Calculated properties

Compound & Space group & Case & Method & Remark & Result \\
\hline
In2GaAlN2P2 & #6 & - & r2SCAN & - & density 4.850 g/cm³; mean distance to the nearest neighbour 2.109 Å; lattice constant a 6.415 Å; lattice constant b 3.678 Å; lattice constant c 12.26 Å; β of the conventional cell 99.67 ° \\
EuMg2H6 & #123 & neutral H-site vacancy (14-fold site), periodic cell with 36 atoms & HSE06 & doubtful & net spin moment of the cell 29 μB \\
FrYPo2 & #194 & neutral H interstitial, 32-atom cell, μ_i = μ_i(pure element) & PBEsol & - & formation energy 1.21 eV \\
NbRuRhAl (110) & #99 & 6.3 Å slab & vdW-DF3-opt2 & - & work function 4.72 eV \\
Ba2CuAuO4 & #123 & neutral Cu-site vacancy, periodic cell with 32 atoms & HSE06 & doubtful & net spin moment of the cell 4.933 μB \\
In3Ga2P5 & #5 & - & PET-OMat-S+D3(BJ) (machine-learned potential) & - & shear modulus (Hill average) 37.18 GPa; Young's modulus (Hill average) 95.02 GPa; Poisson's ratio (Hill average) 0.278; Vickers hardness (empirical estimate) 5.615 GPa; longitudinal speed of sound in a polycrystal 5.145 km/s; transverse speed of sound in a polycrystal 2.854 km/s \\
Nb5CrMn4 & #123 & - & AM05 & - & magnetic moment 0.05 μB per atom \\
Mg2Ga3AlO8 & #12 & neutral O-site vacancy (next to 2 Ga and 2 Mg), periodic cell with 28 atoms & r2SCAN & - & mean outward shift of the defect site's first shell of neighbours -0.057 Å; largest shift of a host atom 0.250 Å \\
RuRh4Al5 & P4/mmm & - & vdW-DF-cx & - & density of states within about 0.2 eV of the Fermi level 0.228 states/eV per atom \\
Be4CdZn3Te8 & #156 & neutral Be-site vacancy (site 1 of 4), 48-atom cell, μ_i = μ_i(pure element) & r²SCAN+rVV10 & - & formation energy 2.09 eV \\
VNICl3 & #2 & - & r²SCAN+D3(BJ) & - & volume 26.0 Å³ per atom \\
IrAsTe & #198 & - & vdW-DF-cx & - & computed band gap 0.86 eV \\